{"compound": "ordered Al₀.₂₅In₀.₇₅N", "space_group": "P4̄3m, cubic", "method": "revM06", "remark": "doubtful: it includes the strain energy of another functional's geometry", "energy of mixing from AlN and InN in the F-43m structure [meV/atom]": 39.25}